Sr6N2BiP (Fm-3m, #225) by DFT-PBE → formation energy per atom -0.82 eV/atom
tantalum vanadium sulfide TaVS5 (Pmm2, #25), pressure: 6 GPa by DFT (LDA) → longest V bond length in the first coordination shell 2.472 Å, volume change -5.333 %
AgAsS2 (R-3m) by PBE+D3(BJ) → formation energy per atom -0.18 eV/atom
gallium aluminum nitride GaAlN2 (P3m1, #156), ordering with P3m1 symmetry, 17% of pairs unlike by SCAN (remark: doubtful: it includes the strain energy of another functional's geometry) → formation energy per atom -1.09 eV/atom
InVC2 (R3m) by PET-MAD-S 1.6 (machine-learned potential) → formation energy per atom 0.54 eV/atom
lithium calcium gallium arsenide LiCaGaAs2 (P3m1, #156), under biaxial strain of -3.6% in the (0001) plane, other dimensions fixed by SevenNet-l3i5+D3(BJ) (machine-learned potential) (remark: without LO-TO splitting) → highest phonon wavenumber at q = 0 (without LO–TO splitting) 407 cm⁻¹
zirconium vanadium nitride ZrVN2 (P4/mmm, #123) by MACE-MPA-0 (machine-learned potential) (remark: not the ground state) → c44 81.99 GPa, isotropic Poisson ratio (VRH) 0.309, polycrystalline longitudinal sound velocity 7.449 km/s, transverse acoustic velocity v_T in polycrystalline form 3.917 km/s, elastic-constant Debye temperature T_D 590.6 K
La2C3 (I-43d), -1.5% uniaxial strain along [111], other dimensions held by DFT-PBEsol (remark: doubtful: the cells may differ in a second way, such as a distortion that only some of them made, so their differences needn't come from the stated change) → density of states within about 0.4 eV of the Fermi energy 0.499 states/eV per atom
VSnS2Se2 (P3m1, #156) by DFT-PBE → magnetic moment per atom 0.18 Bohr magnetons per atom
chromium(VI) oxide (Ama2, #40), (010) in-plane biaxial strain of +0.8% by PBE+D3(BJ) → theoretical E_g 1.95 eV [experiment: unstrained CrO3 (Ama2): optical gap 2.0 eV]
MgCo2O4 (Fd-3m), started as I41/amd by MACE-MPA-0 (machine-learned potential) → VRH shear modulus G 62.00 GPa, Hill-averaged Young's modulus 163.4 GPa, structural energy difference relative to the Pmmn form -34.79 meV/atom, isotropic Poisson ratio (VRH) 0.318, polycrystalline longitudinal sound velocity 6.893 km/s, transverse acoustic velocity v_T in polycrystalline form 3.560 km/s
InB5P6 (Amm2, #38) by optB86b-vdW → density of states within about 0.4 eV of the Fermi energy 0.098 states/eV per atom
tantalum zinc germanide Ta2ZnGe (Pmmm, #47) by SCAN (remark: doubtful: it includes the strain energy of another functional's geometry) → formation energy per atom -0.02 eV/atom
Al8Te2Se3S3 (Cm), -2.25% biaxial strain in the (100) plane, other dimensions held by r2SCAN+D3(BJ) → directionally averaged hole effective mass (harmonic mean) 0.364 m_e, energy relative to the unstrained structure 10.71 meV/atom, ⟨σ_∥⟩ (tension positive) -3.116 GPa
NaCuH2S2 (Pccm, #49), (010) in-plane biaxial strain of -0.5% by DFT-r2SCAN → longest S bond length in the first coordination shell 1.353 Å
CsSn2AsBr2 (P-6m2) by DFT-PBEsol (remark: without LO-TO splitting) → highest phonon wavenumber at q = 0 (without LO–TO splitting) 157 cm⁻¹
Hf3Ti3CN5 (P2/m, #10) by DFT-PBEsol → atomic volume 10.6 Å³/atom
OsSi (P63/mmc), started as NiAs type by DFT (LDA) → structural energy difference relative to the P213 form 369.2 meV/atom
LaV2GeSi (Imma, #74) by DFT-PBE → formation energy per atom -0.36 eV/atom
hafnium zirconium sulfide HfZr3S8 (Pm, #6) by MACE-MPA-0 (machine-learned potential) (remark: without LO-TO splitting) → highest phonon wavenumber at q = 0 (without LO–TO splitting) 329 cm⁻¹
aluminum tantalum arsenide Al3Ta3As8 (P-6, #174) by PET-OMat-S (machine-learned potential) → atomic volume 25.5 Å³/atom
cesium zinc chloride Cs3ZnCl5 (I4/mcm, #140), -1.5% uniaxial deformation along [110] by DFT-PBEsol → theoretical E_g 4.37 eV
Li2Ga2Se3Te (R3m, #160), at the lattice parameters of In2Ga2Se3Te by PBE+D3(BJ) → mean nearest-neighbour (NN) spacing 2.644 Å, average distance from the Li site to its 4 nearest neighbors 2.696 Å
Ta5W5N12 (P321) by MACE-MPA-0 (machine-learned potential) → c44 100.4 GPa, isotropic Poisson ratio (VRH) 0.326, polycrystalline longitudinal sound velocity 5.259 km/s, transverse acoustic velocity v_T in polycrystalline form 2.675 km/s, elastic-constant Debye temperature T_D 404.0 K
CdPTe3 (C2/m, #12) by PBE+D3(BJ) (remark: doubtful) → directionally averaged hole effective mass (harmonic mean) 0.415 m_e
BiSbTe3 (P2/m, #10), +3% uniaxial deformation along [010] by PBE+D3 (remark: doubtful: the gap is so narrow that the bands may be crossed or inverted) → theoretical E_g 0.13 eV
ZrSi5C6 (P3m1, #156) by DFT-HSE06 → theoretical direct band gap 1.314 eV
WHfSi2 (Pmc21) by MACE-MPA-0 (machine-learned potential) (remark: doubtful: it relaxed to a cell whose proportions differ from the given one's by over 8%) → wavenumber of the lowest-lying optical phonon at the Brillouin zone centre (negative if imaginary) 47.61 cm⁻¹
BFN (P4/mmm, #123), +2.4% uniaxial deformation along [001] by DFT-r2SCAN (remark: not the ground state) → average lateral strain -0.530 %
magnesium metatitanate (P4mm, #99) by vdW-DF (remark: doubtful) → directionally averaged hole effective mass (harmonic mean) 1.422 m_e
BaCu2SnSe4 (Ama2), -0.8% biaxial strain in the (100) plane by DFT-PBE (remark: doubtful) → lattice strain perpendicular to the (100) planes 0.568 %
tin silicide SnSi5 (C2/m, #12), (100) in-plane biaxial strain of +1.5% by DFT (LDA) → theoretical direct band gap 0.460 eV